First-principles data

Crystal; System; Method; Remark; Result
a-Al2O3 with a surface OH coverage of 7.2 per nm²; "H2O adsorbed on a full inhibitor layer of acetylacetone (enol) (bound by Hacac + OH* → C5H7O2* + H2O; 3.6 per nm²), 1.11 nm² surface unit cell"; transition-state theory on ωB97M-V//r2SCAN+rVV10; "r2SCAN+rVV10 missed its lab check on layers' densities and losses; one patch of a glass that a learned potential made; the slab has a lower form"; "Arrhenius activation energy Ea,des for desorption of the intact molecule, T = 250 °C 0.72 eV; decadic logarithm of the molecular desorption rate constant in s⁻¹ at 150 °C 7.6; decadic logarithm of the molecular desorption rate constant in s⁻¹ at 250 °C 9.2; decadic logarithm of the molecular desorption rate constant in s⁻¹ at 350 °C 10.3; decadic logarithm of the molecular desorption rate constant in s⁻¹ at 450 °C 11.1"
amorphous SiO2 with 4.1 OH per nm²; "Si(NCO)4 adsorbed on a full inhibitor layer of (dimethylamino)trimethylsilane (bound by SiMe3(NMe2) + H* → SiC3H9* + C2H7N; 2.8 per nm²), less one molecule per cell,, 1.45 nm² cell"; transition-state theory on rev-vdW-DF2//r2SCAN+rVV10; "not checked against measurements; one patch of a glass that a learned potential made; the slab has a lower form; with estimated vibrations"; "Arrhenius activation energy Ea,des for desorption of the intact molecule, T = 250 °C 0.63 eV; decadic logarithm of the molecular desorption rate constant in s⁻¹ at 150 °C 10.3; decadic logarithm of the molecular desorption rate constant in s⁻¹ at 250 °C 11.8; decadic logarithm of the molecular desorption rate constant in s⁻¹ at 350 °C 12.7"
clean Mo(110) surface; "MoCl5 adsorbed on a full inhibitor layer of iodoethane (bound by EtI → C2H5* + I*; 2.6 per nm²), 1.54 nm² surface unit cell"; transition-state theory on r2SCAN+rVV10; "not checked against measurements; the inhibitors move aside, over an unknown barrier; with estimated vibrations"; "Arrhenius activation energy Ea,des for desorption of the intact molecule, T = 400 °C 4.01 eV; lg(A/s⁻¹) for desorption of the undissociated molecule, T = 400 °C 18.1; decadic logarithm of the molecular desorption rate constant in s⁻¹ at 250 °C -20.6; decadic logarithm of the molecular desorption rate constant in s⁻¹ at 400 °C -11.9; decadic logarithm of the molecular desorption rate constant in s⁻¹ at 550 °C -6.5"
H-terminated Ru(0001) with one H atom in every fcc hollow; bis(cyclopentadienyl)ruthenium adsorbed, 1.01 nm² surface unit cell; transition-state theory on r2SCAN+rVV10; "not checked against measurements; another reaction may be faster"; "Arrhenius activation energy Ea,des for desorption of the intact molecule, T = 250 °C 0.52 eV; lg(A/s⁻¹) for desorption of the undissociated molecule, T = 250 °C 15.9; decadic logarithm of the molecular desorption rate constant in s⁻¹ at 150 °C 9.7; decadic logarithm of the molecular desorption rate constant in s⁻¹ at 250 °C 10.9; decadic logarithm of the molecular desorption rate constant in s⁻¹ at 350 °C 11.7; decadic logarithm of the molecular desorption rate constant in s⁻¹ at 450 °C 12.3"